r²SCAN gives KAuTeSe2 (C2/c, No. 15) an elastic Debye temperature of 99.35 K.
r²SCAN gives Cd3Mg2Se4Te (R3m, No. 160) an elastic Debye temperature of 197.8 K.
GGA-PBEsol gives NiAs-type AlAs an elastic Debye temperature of 360.9 K. In the lab, AlAs (F-43m) shows a Debye temperature of 416 K (single crystal).
r²SCAN gives Cs3Au2I (P4/mmm, No. 123) an elastic Debye temperature of 109.2 K.